- orthorhombic Li$_2$FeRhO$_4$ [Imma, orthorhombic], gap: HSE06, wavelength: 193, thickness: 500: r²SCAN+U with independent particles and HSE06's gap linear absorption coefficient at a wavelength of 193 nm 101.81 per μm, maximum theoretical power conversion efficiency (PCE) of a solar absorber layer 500 nm thick 13.1 %, ion-clamped dielectric constant within the independent-particle approximation (IPA) 5.20